Calculated properties

r2SCAN run on MgRuO4 [P21/c], at 300 K finished: lattice component of thermal conductivity (κl) = 8.8 W m-1 K-1, lattice thermal conductivity κ_pure of isotopically pure material = 8.9 W m-1 K-1, phonon thermal conductivity κph in grains of size 100 nm = 6.6 W m-1 K-1, lattice contribution to the thermal diffusivity = 3.1 mm²/s, constant-volume heat capacity = 2.88 MJ/(m³ K), Cv-weighted anharmonic phonon linewidth as % of frequency = 2.0
r2SCAN+rVV10 run on YAgTeSe [P21], at 300 K finished: lattice component of thermal conductivity (κl) = 1.0 W m-1 K-1, lattice thermal conductivity κ_pure of isotopically pure material = 1.0 W m-1 K-1, phonon thermal conductivity κph in grains of size 100 nm = 0.78 W m-1 K-1, lattice contribution to the thermal diffusivity = 0.68 mm²/s, constant-volume heat capacity = 1.51 MJ/(m³ K), Cv-weighted anharmonic phonon linewidth as % of frequency = 5.0
r2SCAN run on InVO4 [Pnc2], at 600 K finished: a-axis lattice thermal conductivity = 4.1 W m-1 K-1, b-direction phonon thermal conductivity kph = 2.9 W m-1 K-1, κL along c = 1.9 W m-1 K-1
r2SCAN run on Ag6GeO4(SO4) [I41/amd], at 300 K finished: a-axis lattice thermal conductivity = 1.0 W m-1 K-1, b-direction phonon thermal conductivity kph = 1.0 W m-1 K-1, κL along c = 1.1 W m-1 K-1
r2SCAN+rVV10 run on NaNdSe2 [R-3m], at 300 K finished: a-axis lattice thermal conductivity = 4.5 W m-1 K-1, b-direction phonon thermal conductivity kph = 4.5 W m-1 K-1, κL along c = 1.5 W m-1 K-1
r2SCAN+rVV10 run on ThSe2 [Pnma], at 600 K finished: lattice component of thermal conductivity (κl) = 0.87 W m-1 K-1, lattice thermal conductivity κ_pure of isotopically pure material = 0.88 W m-1 K-1, phonon thermal conductivity κph in grains of size 100 nm = 0.77 W m-1 K-1, lattice contribution to the thermal diffusivity = 0.54 mm²/s, constant-volume heat capacity = 1.61 MJ/(m³ K), Cv-weighted anharmonic phonon linewidth as % of frequency = 4.5
r2SCAN run on ordered BeSnAs1.5P0.5 [C2], at 300 K finished: a-axis lattice thermal conductivity = 24 W m-1 K-1, b-direction phonon thermal conductivity kph = 25 W m-1 K-1, κL along c = 25 W m-1 K-1
r2SCAN+rVV10 run on BaGd2S4 [Pnma], at 300 K finished: a-axis lattice thermal conductivity = 2.1 W m-1 K-1, b-direction phonon thermal conductivity kph = 5.0 W m-1 K-1, κL along c = 2.6 W m-1 K-1
r2SCAN+rVV10 run on ordered CdSnAs0.5P1.5 [C2], at 600 K finished: a-axis lattice thermal conductivity = 5.2 W m-1 K-1, b-direction phonon thermal conductivity kph = 4.7 W m-1 K-1, κL along c = 5.2 W m-1 K-1
r2SCAN+U run on MgMnV(PO4)2F2 [P-1], at 300 K finished: lattice component of thermal conductivity (κl) = 5.7 W m-1 K-1, lattice thermal conductivity κ_pure of isotopically pure material = 5.8 W m-1 K-1, phonon thermal conductivity κph in grains of size 100 nm = 4.6 W m-1 K-1, lattice contribution to the thermal diffusivity = 2.4 mm²/s, constant-volume heat capacity = 2.40 MJ/(m³ K), Cv-weighted anharmonic phonon linewidth as % of frequency = 2.2
r2SCAN run on YBi2O4I [P4/mmm], at 600 K finished: a-axis lattice thermal conductivity = 3.9 W m-1 K-1, b-direction phonon thermal conductivity kph = 3.9 W m-1 K-1, κL along c = 0.76 W m-1 K-1
r2SCAN+U run on Tl2Nb6VCl18 [R-3], at 300 K finished: a-axis lattice thermal conductivity = 0.35 W m-1 K-1, b-direction phonon thermal conductivity kph = 0.35 W m-1 K-1, κL along c = 0.42 W m-1 K-1
r2SCAN+U run on olivine FePO4, at 600 K finished: a-axis lattice thermal conductivity = 4.0 W m-1 K-1, b-direction phonon thermal conductivity kph = 3.9 W m-1 K-1, κL along c = 4.4 W m-1 K-1
r2SCAN run on MgSiO3 [Pbcn], at 300 K finished: lattice component of thermal conductivity (κl) = 5.3 W m-1 K-1, lattice thermal conductivity κ_pure of isotopically pure material = 5.4 W m-1 K-1, phonon thermal conductivity κph in grains of size 100 nm = 4.4 W m-1 K-1, lattice contribution to the thermal diffusivity = 2.1 mm²/s, constant-volume heat capacity = 2.50 MJ/(m³ K), Cv-weighted anharmonic phonon linewidth as % of frequency = 1.7; vs expt.: MgSiO3 (enstatite, Pbca): thermal conductivity = 4.47 W/(m K) (293 K)
r2SCAN run on Ce3MnGaS7 [P63], at 600 K finished: lattice component of thermal conductivity (κl) = 1.0 W m-1 K-1, lattice thermal conductivity κ_pure of isotopically pure material = 1.0 W m-1 K-1, phonon thermal conductivity κph in grains of size 100 nm = 0.84 W m-1 K-1, lattice contribution to the thermal diffusivity = 0.56 mm²/s, constant-volume heat capacity = 1.80 MJ/(m³ K), Cv-weighted anharmonic phonon linewidth as % of frequency = 6.0
r2SCAN run on GdVO4 [I41/a], at 600 K finished: lattice component of thermal conductivity (κl) = 3.3 W m-1 K-1, lattice thermal conductivity κ_pure of isotopically pure material = 3.4 W m-1 K-1, phonon thermal conductivity κph in grains of size 100 nm = 2.8 W m-1 K-1, lattice contribution to the thermal diffusivity = 1.1 mm²/s, constant-volume heat capacity = 3.11 MJ/(m³ K), Cv-weighted anharmonic phonon linewidth as % of frequency = 3.5
r2SCAN run on Na2Cu2TeO6 [C2/m], at 600 K finished: lattice component of thermal conductivity (κl) = 3.3 W m-1 K-1, lattice thermal conductivity κ_pure of isotopically pure material = 3.3 W m-1 K-1, phonon thermal conductivity κph in grains of size 100 nm = 2.7 W m-1 K-1, lattice contribution to the thermal diffusivity = 1.0 mm²/s, constant-volume heat capacity = 3.16 MJ/(m³ K), Cv-weighted anharmonic phonon linewidth as % of frequency = 4.3
r2SCAN+rVV10 run on Sc2S3-type Lu2Se3, at 600 K finished: lattice component of thermal conductivity (κl) = 1.6 W m-1 K-1, lattice thermal conductivity κ_pure of isotopically pure material = 1.6 W m-1 K-1, phonon thermal conductivity κph in grains of size 100 nm = 1.1 W m-1 K-1, lattice contribution to the thermal diffusivity = 1.0 mm²/s, constant-volume heat capacity = 1.55 MJ/(m³ K), Cv-weighted anharmonic phonon linewidth as % of frequency = 2.4
r2SCAN run on Mg2NF [I41/amd], at 600 K finished: a-axis lattice thermal conductivity = 7.4 W m-1 K-1, b-direction phonon thermal conductivity kph = 7.4 W m-1 K-1, κL along c = 5.1 W m-1 K-1
r2SCAN run on Mg2PdF8 [C2/m], at 300 K finished: lattice component of thermal conductivity (κl) = 6.2 W m-1 K-1, lattice thermal conductivity κ_pure of isotopically pure material = 6.2 W m-1 K-1, phonon thermal conductivity κph in grains of size 100 nm = 4.4 W m-1 K-1, lattice contribution to the thermal diffusivity = 2.1 mm²/s, constant-volume heat capacity = 2.88 MJ/(m³ K), Cv-weighted anharmonic phonon linewidth as % of frequency = 2.5
r2SCAN run on Na3AlF6 [P21/c], at 300 K finished: lattice component of thermal conductivity (κl) = 1.5 W m-1 K-1, lattice thermal conductivity κ_pure of isotopically pure material = 1.5 W m-1 K-1, phonon thermal conductivity κph in grains of size 100 nm = 1.4 W m-1 K-1, lattice contribution to the thermal diffusivity = 0.51 mm²/s, constant-volume heat capacity = 3.00 MJ/(m³ K), Cv-weighted anharmonic phonon linewidth as % of frequency = 7.3
r2SCAN run on Ca3(BO3)P [P63/mmc], at 600 K finished: a-axis lattice thermal conductivity = 1.8 W m-1 K-1, b-direction phonon thermal conductivity kph = 1.8 W m-1 K-1, κL along c = 1.8 W m-1 K-1
r2SCAN+rVV10 run on MgAl2Se2S2 [R-3m], at 600 K finished: lattice component of thermal conductivity (κl) = 7.2 W m-1 K-1, lattice thermal conductivity κ_pure of isotopically pure material = 7.4 W m-1 K-1, phonon thermal conductivity κph in grains of size 100 nm = 5.0 W m-1 K-1, lattice contribution to the thermal diffusivity = 4.0 mm²/s, constant-volume heat capacity = 1.79 MJ/(m³ K), Cv-weighted anharmonic phonon linewidth as % of frequency = 2.4
r2SCAN run on GdCuO2 [P63/mmc], at 600 K finished: lattice component of thermal conductivity (κl) = 7.1 W m-1 K-1, lattice thermal conductivity κ_pure of isotopically pure material = 7.1 W m-1 K-1, phonon thermal conductivity κph in grains of size 100 nm = 4.2 W m-1 K-1, lattice contribution to the thermal diffusivity = 2.9 mm²/s, constant-volume heat capacity = 2.45 MJ/(m³ K), Cv-weighted anharmonic phonon linewidth as % of frequency = 6.5